First-principles data

At the PBEsol level, a (111)-oriented surface of Cs₂GeCl₆ (cesium hexachlorogermanate) [Fm3̄m] (17.7 Å thick) shows a mean distance to the nearest neighbour of 2.593 Å, a distance between the film's outermost nuclei of 14.56 Å and a shortest distance between two atoms of 2.303 Å. At the PW91 level, HgMgZn₄S₄Se₂ [Cm] shows a computed band gap of 1.21 eV. At the r²SCAN level, a neutral Al vacancy in ZnAl₂S₄ (zinc thioaluminate) [Fd3̄m] (vs. pure elements, 28 atoms/cell) shows a defect formation energy of 6.94 eV. At the optB88-vdW level, intermetallic TiTa (010) [Cmmm] (13.7 Å thick) shows a density of states within about 0.2 eV of the Fermi level of 1.740 states/eV per atom. At the PBE level, S-site P (site 5 of 5) in ordered ZrSnS₃.₅Se₀.₅ [Cm] (1/14 substitution) shows a lattice constant a of 13.25 Å, a lattice constant b of 7.554 Å, a lattice constant c of 7.346 Å, a mean distance from the doped site to its 3 nearest neighbours of 2.669 Å and a change in volume per atom of 1.815 %. At the vdW-DF-cx level, a neutral Zn vacancy in ordered Mg₀.₇₅Zn₀.₂₅O [Cmmm] (vs. pure elements, 32 atoms/cell) (remark: doubtful: it includes the strain energy of another functional's geometry) shows a defect formation energy of 5.73 eV. According to PBE, the (010) surface of Zr3TiN2 [Amm2] (15.4 Å film) has a density of states within about 0.2 eV of the Fermi level of 0.778 states/eV per atom. At the PBEsol level, a neutral B vacancy in orthorhombic molybdenum monoboride (periodic cell with 28 atoms) shows a largest shift of a host atom of 0.033 Å. According to r²SCAN, B2 NiAl [Pm-3m] has a density of states within about 0.4 eV of the Fermi level of 0.420 states/eV per atom. At the PBE+U level, the potassium rubidium nickel oxide KRbNiO₂ [Cmcm] shows a net moment of 0.40 μB/atom. According to PBEsol, ordered GaP₀.₂₅As₀.₅Sb₀.₂₅ [Cm] has a lattice constant a of 13.41 Å, a lattice constant b of 4.045 Å, a lattice constant c of 7.007 Å, a density of 5.162 g/cm³, a mean distance to the nearest neighbour of 2.424 Å and a β of the conventional cell of 100.0 °. At the r2SCAN+D3(BJ) level, a 2D sheet of CdGeBr₆ [R3] (1 layer thick) shows an ionization energy of 7.29 eV.